When ordered CdSiSb0.5P1.5 (space group C2) is calculated with DFT-r2SCAN, the magnetic moment per atom is 0.00 μ_B/atom.